crystal  space group  system  theory  remark  ΔE_f [eV]
Sn3Ge7Si2  No. 156  neutral Ge on the Sn site (next to 1 Si and 3 Sn), supercell size: 36 atoms, reference: pure elements  HSE06  doubtful: it includes the strain energy of another functional's geometry  -0.49
Ni9In2Sb  P4/mmm  neutral Ni vacancy (site 4 of 4), 48-atom cell, from the pure elements  r²SCAN  -  0.88